Calculated properties

Compound  Symmetry  System  Theory  c-axis resistivity–mean free path product [10⁻¹⁶ Ω m²]
AgPd  P4/mmm  3 + 3 superlattice  r2SCAN+rVV10  14.62
4H-Au  -  started as P63/mmc  GGA-PBEsol  9.103
LaPt2Cd2  I4/mmm  -  GGA-PBEsol  12.78
ZrZn2  P63/mmc  -  r2SCAN meta-GGA  29.26